Computed values

At the r²SCAN+rVV10 level, initially clean Ge(100)-p(2×2) with buckled dimers after adsorption of 4.7 HF molecules per nm² (1.28 nm² cell) (remark: a rebuilt layer, which a real surface needn't reach) shows a number of broken back bonds in the cell of 2. According to HSE06 on r²SCAN geometries, a Zn atom (bonded to 4 O; 3.11 Å from the defect) at an O vacancy holding one H (charge +1; as H on metal; the missing O was bonded to 1 In, 1 Ga and 2 Zn; nearest metals Zn at 2.1 Å, Ga at 2.1 Å, In at 2.1 Å, Zn at 2.3 Å and Zn at 3.3 Å) in amorphous form of InGaZnO4 (remark: such values missed their lab check; a learned potential made the glass) has a quadrupole coupling C_Q of ⁶⁷Zn of -14.6 MHz. At the LDA on r²SCAN geometries level, slip by 1/6[11-2] on the (111) plane in AlP (space group F-43m) (in the glide set) (remark: not checked against measurements) shows a unstable stacking fault energy (relaxed only along the normal) of 1465 mJ/m² and a fault energy after the whole slip (relaxed only along the normal) of 13.0 mJ/m². According to HSE06-D3(BJ)//r²SCAN+rVV10, the etch step (*N)2(*NH)SiCl + HF(g) + NH3(g) → (*N)2(*NH)SiF + HCl(g) + NH3(g) (HF replacing Cl, with NH3 as the proton's relay) on (0001) surface of β-Si3N4 terminated by Cl (6.0 nm⁻²) and NH (6.0 nm⁻²) (1.50 nm² cell) (remark: r2SCAN+rVV10 missed its lab check on barriers; a higher saddle may lie on the way; the saddle covers only a later part of the step) has an activation barrier (from the adsorbed state) of 1.00 eV, a transition-state energy (relative to the separated reactants) of 0.14 eV and an overall barrier (largest rise from any state to a later one, desorption included) of 1.00 eV. At the LAK level, hydrogen interstitial in an amorphous Al2O3 capacitor stack with Ru(0001) electrodes (9.0 Å from the electrode's outer plane at interface 2, in the amorphous Al2O3, 10.5×10¹³ per cm²) (remark: one site in one model; includes a wider rearrangement of the stack; far spins add noise; only one void was searched; not checked against measurements) shows a formation energy at the electrode's Fermi level (against H2 molecules) of -0.01 eV. At the RPBE level, SiO2 (space group P3121) (α-quartz structure, in shear on (11-20) along [0001], other stresses relaxed) (remark: the indices depend on the axes' setting, which may be turned 180° about c from the usual one; past the peak, where the crystal may have given way) shows a true shear stress (at 32.4% shear strain) of 12.7 GPa. According to r2SCAN, Pca21-phase Hf0.5Zr0.5O2 with germanium on 6.25% of its cation sites and charge-uncompensated vacancies on 1.56% of its O sites (stress-free, one quasi-random Hf15Zr15Ge2O63 cell) (remark: not checked against measurements) has a Hill bulk modulus of 191 GPa and a Hill shear modulus of 98 GPa. At the CCSD(T)//ωB97X-D3(BJ) level, gaseous Te(SiMe3)F (name: fluoro(trimethylsilyl)tellurium) (remark: not checked against measurements) shows a vertical ionization energy of 8.30 eV, an adiabatic ionization energy of 8.04 eV, a vertical electron affinity of 0.53 eV, an adiabatic electron affinity (the anion is rearranged) of 1.96 eV and an anion vertical detachment energy (the anion is rearranged) of 3.36 eV. At the r²SCAN+rVV10 level, the band of the bend of OH bonded to two Al (mixed with the bend of CH bonded to two C and Hf; the 2nd highest in wavenumber of 4 such; 2 modes per cell) at the reacting site after the step O-H* + Hf(MeCp)2Me(OMe) → O-Hf(MeCp)2(OMe)* + CH4 on hydroxylated α-Al2O3(0001), with 15.3 bridging OH per nm² (1.4 nm² cell) (remark: not checked against measurements; the product may have lower forms) shows an infrared intensity (per cell, field normal to the surface) of 59 km/mol. According to HSE06, (Sr, Zr)-codoped w-GaN with Sr on 25% and Zr on 25% of cation sites (stress-free, one quasi-random Ga24Sr12Zr12N48 cell, single domain) (remark: not checked against measurements) has an elastic constant C11 of 186 GPa, an elastic constant C12 of 105 GPa, an elastic constant C13 of 90 GPa, an elastic constant C33 of 153 GPa and an elastic constant C44 of 55 GPa. According to CCSD(T)//ωB97X-D3(BJ), the gas-phase reaction BCl3 + H2O2 → BCl2OOH + HCl has a reaction enthalpy at 298 K of -49.2 kJ/mol. At the r²SCAN+rVV10 with PBEsol's Born charges and ε∞ level, anatase TiO2 with 1 Ga for Ti and 1 P for Ti in 8 formula units (lowest arrangement found, stress-free, space group P1, the ideal anatase cell's axes a ≤ b, single domain at 0 K and fixed strain) (remark: this method missed its lab check) shows a mean static permittivity of 29.2, a static permittivity along a of 36.9, a static permittivity along b of 35.0 and a static permittivity along c of 15.8. According to r²SCAN molecular dynamics, the recoil ejection of H from the surface of H-modified W(110) (4.7 H nm⁻² added to the bare surface) (kick along the outward normal to the H atom, which has 3 H-W bonds to the surface and is outermost, 0.85 nm² cell at 0 K) (remark: this method missed its lab check on differences between elements' cohesive energies; from the kinematics of one elastic head-on hit from behind, so not a sputtering threshold) has a minimum He ion energy to give the threshold recoil of 5.04 eV, a minimum Ne ion energy to give the threshold recoil of 17.9 eV, a minimum Ar ion energy to give the threshold recoil of 33.8 eV, a minimum Kr ion energy to give the threshold recoil of 69.0 eV, a minimum Xe ion energy to give the threshold recoil of 107 eV and a minimum electron energy to give the threshold recoil of 1.49 keV. At the a collision-limit estimate on PBE0-D3(BJ) with Lindemann falloff level, the gas-phase reaction Ru(cymene)(chd) → Ru(cyclo[C(CH3)CHCHC(CHCH3)CHCH])(chd) + CH3 (chd: 1,3-cyclohexadiene, cymene: p-cymene) (remark: not checked against measurements) shows a log10 of an upper bound on the rate constant in s⁻¹ (300 °C, in 100 Pa of N2) of -9.2. According to CCSD(T)//ωB97X-D3(BJ), dissociative electron ionisation of an isolated Nb(SH)4 molecule into Nb(SH)3⁺, neutral SH and 2 outgoing electrons (remark: not checked against measurements) has a thermochemical threshold energy at 0 K of 10.85 eV. According to RPBE on rescaled rev-vdW-DF2 geometries, Br filling a single Rh vacancy 3.3 Å beneath the MnP-type RhSi(011) surface with Si termination (axes b < a < c) (remark: the same calculation in rev-vdW-DF2 missed its lab check on pure metals; a whole plane shifted sideways, so it may depend on the slab's size; metastable, as a structure with a displaced host atom lies lower) has a substitution energy (Br taken from gaseous HBr minus ½ H2, Rh returned to solid Rh) of 5.25 eV.